Crystal; Case; Theory; Remark; Ga 1s binding energy shift in the initial-state approximation, relative to the Ga mean in the pristine film [eV]; Initial-state chemical shift of the Ga 1s XPS binding energy from the same atom's defect-free value [eV]
amorphous 2:2:1 indium-gallium-zinc oxide; "Ga atom (bonded to 4 O; 3.61 Å from the defect) at interstitial H (charge -1; as H on metal; nearest metals Zn at 1.6 Å, In at 1.9 Å, In at 3.0 Å, Zn at 3.3 Å and Zn at 3.3 Å)"; r2SCAN; "not checked against measurements; a learned potential made the glass; usually not the lowest form at this charge; includes a lasting rearrangement of the glass; without the cell's charged background, about 0.2 eV higher per unit of positive charge; with the core hole its sign may differ"; 0.30; 0.03
amorphous InGaZnO4; "Ga atom (bonded to 4 O; 3.74 Å from the defect) at an O vacancy (charge 0; the missing O was bonded to 2 In, 1 Ga and 1 Zn; nearest metals Ga at 1.4 Å, In at 2.0 Å, Zn at 2.5 Å, In at 2.7 Å and Zn at 3.2 Å)"; r2SCAN; "not checked against measurements; a learned potential made the glass; with the core hole its sign may differ"; -0.34; -0.08
amorphous-phase Ga2O3; "Ga atom (with a share of the trapped electrons; neighbours O at 1.93, 1.96 and 2.09 Å; nearest metal Ga at 2.57 Å; 3.83 Å from the defect) at an O vacancy holding one H (charge -1; as H on metal; the missing O was bonded to 3 Ga; nearest metals Ga at 1.8 Å, Ga at 1.9 Å, Ga at 2.4 Å, Ga at 3.3 Å and Ga at 3.6 Å)"; r2SCAN; "not checked against measurements; a learned potential made the glass; metals trap two of the electrons, and in HSE06 such forms are almost never as stable as charge +1; without the cell's charged background, about 0.2 eV higher per unit of positive charge; with the core hole its sign may differ"; -0.76; -1.13
amorphous In-Ga-Zn oxide (In:Ga:Zn = 1:2:1); "Ga atom (bonded to 5 O; 3.01 Å from the defect) at interstitial H (charge +1; as a hydroxyl; nearest metals In at 2.5 Å, Ga at 2.5 Å, In at 2.6 Å, Ga at 3.0 Å and Ga at 3.0 Å)"; r2SCAN; "not checked against measurements; a learned potential made the glass; includes a lasting rearrangement of the glass; without the cell's charged background, about 0.2 eV higher per unit of positive charge; with the core hole its sign may differ"; -0.32; -0.04